{"formula": "RbTlAu2I4", "sg": "I222", "case": "(010) surface, 8.5 Å film", "xc": "HSE06", "ionization potential (IP) [eV]": 6.25}